Simulation summary

[r2SCAN+rVV10] (Li, Hf)-codoped w-GaN with Li on 12.5% and Hf on 25% of cation sites, stress-free, one quasi-random Ga30Hf12Li6N48 cell, uniform polarization reversal through the layered hexagonal structure (remark: not checked against measurements): ferroelectric switching barrier = 145.9 meV per formula unit, ΔE(reversed − initial), same dopant site occupancy = -2.5 meV per formula unit, half the switched polarization along c = 110.7 μC/cm2
[r2SCAN] amorphous gallium-zinc oxide (1:2 Ga:Zn), O atom (bonded to 1 Ga and 3 Zn; 3.29 Å from the defect) at interstitial H (charge +1; as a hydroxyl; nearest metals Zn at 2.5 Å, Zn at 2.5 Å, Zn at 2.5 Å, Zn at 2.8 Å and Zn at 2.8 Å) (remark: not checked against measurements; a learned potential made the glass; without the cell's charged background, about 0.2 eV higher per unit of positive charge; with the core hole its sign may differ): initial-state O 1s core-level binding energy shift relative to the O average in the defect-free film = 0.45 eV, O 1s binding energy shift without final-state effects, relative to the same atom in the absence of the defect = -0.09 eV
[ωB97M-V//r2SCAN+rVV10] OH-terminated α-cristobalite SiO₂(101), 4.9 single SiOH/nm², reaction O-Hf(NEtMe)3* + H2S → O-Hf(NEtMe)2(SH)* + HNEtMe (co-reactant's ligand exchange; following O-H* + Hf(NEtMe)4 → O-Hf(NEtMe)3* + HNEtMe; the grafted Hf is bonded to one O and one OH of the surface), 1.63 nm² cell (remark: r2SCAN+rVV10 missed its lab check on barriers; a lower path may exist; the saddle may be that of another motion): Ea, largest rise from a local minimum to a saddle point = 0.53 eV, apparent barrier referenced to separated reactants = 0.07 eV, Ea,rev (largest minimum-to-saddle rise) = 0.73 eV
[r2SCAN molecular dynamics] Sb2 Te3, recoiling Te atom, tetradymite structure, bonded to 3 Sb, 140-atom cell at 0 K, at r2SCAN+rVV10's lattice, kicked along [0.09 0.91 -1 0.08], 16° from pointing at a bonded neighbour, on a line that passes 0.8 Å from the Sb atom 2.9 Å ahead, one trajectory after a recoil of 17.2 eV: ΔE_pot at 80.04 fs (relative to the pristine crystal) = 7.13 eV, ΔE_pot at 117.18 fs (relative to the pristine crystal) = 8.76 eV, ΔE_pot at 177.42 fs (relative to the pristine crystal) = 8.10 eV, ΔE_pot at 265.59 fs (relative to the pristine crystal) = 9.55 eV, ΔE_pot at 393.09 fs (relative to the pristine crystal) = 7.69 eV, ΔE_pot at 588.09 fs (relative to the pristine crystal) = 6.34 eV
[RPBE on r2SCAN geometries] Hf1 O2, recoiling O atom, monoclinic baddeleyite structure, axes a < b < c, β = 99°, bonded to 4 Hf, 192-atom cell at 0 K, kicked about 3° off the line of one of its bonds, away from that neighbour, 43° from pointing at a bonded neighbour, 129° from the c axis, on a line that passes 0.9 Å from the O atom 3.7 Å ahead, one trajectory after a recoil of 35.7 eV (remark: not checked against measurements): maximum potential energy along the trajectory relative to the perfect crystal = 25.78 eV
[HSE06] Hf1 O4 Zr1 (Pc), Sc_Hf–N_O pair, an ordered alloy, in its lowest form at each charge (remark: not checked against measurements): defect relaxation volume for q = 0 = 4.2 Å3, strain derivative of the formation energy in charge state 0 under tensile biaxial strain in the (001) plane = -23 meV/%, formation energy change per unit tensile strain under [100] uniaxial stress, defect charge 0 = 54 meV/%
[DD-RSH-CAM] Al3 Ga1 P4 (P4̄3m), Ir_Ga defect, an ordered alloy (remark: spin-orbit coupling matters here, and is left out; less sure for a partly filled d or f shell): double donor level (2+/+) above Ev = 0.38 eV, double donor level (2+/+) below Ec = 2.08 eV, donor level (+/0) above Ev = 1.02 eV, donor level (+/0) below Ec = 1.44 eV, acceptor level (0/-) above Ev = 1.45 eV, acceptor level (0/-) below Ec = 1.02 eV
[r2SCAN] initially bare diamond(100), with symmetric dimers (2×1), then modified (added F: 2.0 per nm²), recoil ejection of F from the surface, kick along the outward normal to the F atom, which has 1 F-C bond to the surface and is outermost, 1.01 nm² cell at 0 K: F–C bond length to the surface before the recoil = 1.38 Å, net Bader charge of the kicked fluorine atom prior to recoil = -0.66 e
[r2SCAN on r2SCAN+rVV10 geometries] Si₄O₅N₂ (amorphous), reaction Si-N + HBr → Si-Br + H-N of one molecule with one Si-N bond, at one 1.73 Å bond picked as typical, with the attacked Si bonded to 2 O and 2 N, and the leaving N to 3 Si at angles of 107° and 129° to the bond (remark: barely checked against measurements; a learned potential made the glass; probably about 0.2 eV too low, to judge by coupled cluster on molecules; the highest of 2 saddles; the attacked bond doesn't fully break): ΔE‡ (relative to the separated gas molecule and glass) = 1.95 eV, activation barrier ΔE‡ referenced to the molecule's most stable precursor state at the bond = 2.05 eV
[DD-PBE0 on HSE06 geometries] Ga1 P1, V_Ga–S_P pair, charge 0, spin 1, about C3v symmetry, nucleus: Ga with 4 P at 2.34 to 2.37 Å, 2.34 Å from the atom with the most spin, mean of 3 alike (remark: the isotropic part lacks core polarization): A_iso(⁶⁹Ga) = -19.3 MHz, ⁶⁹Ga anisotropic hyperfine parameter b (A∥ = a + 2b) = 0.89 MHz
[RPBE//rev-vdW-DF2] SiCl₂CH₃(a) → CH₃(a) + SiCl₂(a) at the Si-terminated Mo₅Si₃(110) surface: activation energy from the adsorbed reactant = 1.05 eV
[HISS] near-interfacial Si_i defect in a SiO₂/Si₃N₄ stack, 1.8 Å into the amorphous SiO2 from interface 1, bonded to 1 N + 2 O + 1 Si at charge +2, bonded to 2 O + 2 Si at charge 0 (remark: one site in one model; includes a wider rearrangement of the stack; the defect moves or rebonds away from this site; not converged with the cell's size; the same calculation in HSE06 missed its lab check): effective U for charge state +1 = -0.44 eV